Computed values

We ran r2SCAN+rVV10 on the (012) face of tetraarsenic trisulfide (As₄S₃) [Pnma, orthorhombic] and found that its surface energy is 0.2 J/m2.
We ran DFT (PBEsol) on the Zr₄W₃Re₅ (02-21) surface [R-3m, rhombohedral] and found that its surface energy is 3.2 J/m2.
When the BaLa₂CdSe₅ (103) surface [I4/mcm, tetragonal] is calculated with r2SCAN+rVV10, the surface energy is 0.7 J/m2.
We ran DFT (r2SCAN) on the (111) surface of MnGaO3 [P-1] and found that its surface energy is 1.2 J/m2.
We ran DFT (r2SCAN) on the Ca₅Sn₂Te₈ (112) surface [Immm, orthorhombic] and found that its surface energy is 0.4 J/m2.
When the Ni₆V₂O₉ (2-1-16) surface [R-3, rhombohedral] is calculated with DFT (r2SCAN), the surface energy is 1.1 J/m2.
We ran DFT (r2SCAN) on the (110) face of samarium pyrogermanate (Sm₂Ge₂O₇) [Fd-3m, cubic] (remark: may be polar) and found that its surface energy is 1.5 J/m2.
We ran DFT (r2SCAN) on the Ag₂Zr(SeO₃)₂F₂ (010) surface [Cmce, orthorhombic] and found that its surface energy is 0.3 J/m2.
We ran DFT (r2SCAN) on the (010) surface of Cu2MgZrO4 [Pbcm] and found that its surface energy is 0.9 J/m2.
We ran DFT (r2SCAN) on the ordered Mg₀.₅Zn₀.₅F₂ (111) surface [Cmcm, orthorhombic] and found that its surface energy is 0.4 J/m2.
When the WSi (201) surface [P2₁3, cubic] is calculated with DFT (r2SCAN), the surface energy is 2.6 J/m2.
We ran DFT (PBEsol) on the Sc₂Hf₂TaSi₃ (011) surface [Cmcm, orthorhombic] and found that its surface energy is 1.8 J/m2.
We ran DFT (r2SCAN) on the (110) surface of CdBe3Te4 [I-42m] and found that its surface energy is 0.4 J/m2.
We ran r2SCAN+rVV10 on the B₄AsP₃ (210) surface [Pmn2₁, orthorhombic] and found that its surface energy is 1.7 J/m2.
We ran DFT (r2SCAN) on the Cd₄PoSe₃ (103) surface [I-42m, tetragonal] and found that its surface energy is 0.4 J/m2.
When the PdTi₂AsTe₂ (01-18) surface [R-3m, rhombohedral] is calculated with DFT (r2SCAN), the surface energy is 0.3 J/m2.
When the Zr₄GaSb (21-30) surface [P-6m2, hexagonal] is calculated with DFT (r2SCAN), the surface energy is 1.5 J/m2.
We ran DFT (r2SCAN) on the PrNiSn₃ (101) surface [Cmmm, orthorhombic] (without spin polarization) and found that its surface energy is 1.0 J/m2.
We ran DFT (r2SCAN) on the CeIr₂ (100) surface [Fd-3m, cubic] and found that its surface energy is 1.8 J/m2.
We ran DFT (r2SCAN) on the (010) surface of Pb4PtIr3O14 [Pmna] and found that its surface energy is 1.3 J/m2.
When the D8m pentamolybdenum trisilicide (411) surface is calculated with DFT (r2SCAN), the surface energy is 2.6 J/m2.
When the Ti₈Co₁₅Si₈ (110) surface [F-43m, cubic] is calculated with DFT (r2SCAN), the surface energy is 2.4 J/m2.
We ran r2SCAN+U on the Ba₈Ni₃Ta₄O₂₄ (01-12) surface [R-3m, rhombohedral] (without spin polarization) and found that its surface energy is 0.8 J/m2.
We ran DFT (r2SCAN) on the Ta₃C₂ (01-12) surface [R3m, rhombohedral] and found that its surface energy is 3.0 J/m2.
When the Cu₂BeSnTe₄ (121) surface [I-4, tetragonal] is calculated with r2SCAN+rVV10 (remark: may be polar), the surface energy is 0.6 J/m2.
When the (11-23) surface of Zn8Al8BiAs7S8 [R3m] is calculated with DFT (r2SCAN), the surface energy is 0.7 J/m2.
When the Li₆Zn₂P (0001) surface [P-3m1, trigonal] is calculated with DFT (r2SCAN), the surface energy is 0.6 J/m2.
When the (110) surface of MoBe12 [I4/mmm] is calculated with DFT (r2SCAN), the surface energy is 2.5 J/m2.
When the NaLiMgSn₂Se₄ (0001) surface [R3m, rhombohedral] is calculated with r2SCAN+rVV10 (remark: may be polar), the surface energy is 0.4 J/m2.
When the AgTcO₃ (0001) surface [R-3c, rhombohedral] is calculated with DFT (r2SCAN), the surface energy is 0.8 J/m2.
We ran DFT (r2SCAN) on the Cu₁₃Ta₆Nb₆O₃₆ (11-1) surface [C2/m, monoclinic] and found that its surface energy is 0.7 J/m2.
When the (110) surface of InAl3N4 [Pmn21] is calculated with DFT (r2SCAN), the surface energy is 2.1 J/m2.